Calculated properties

NbHfCN [P3m1] by SevenNet-l3i5 (machine-learned potential) => frequency of the lowest Γ-point optical mode (negative values denote imaginary frequencies) 152.6 cm-1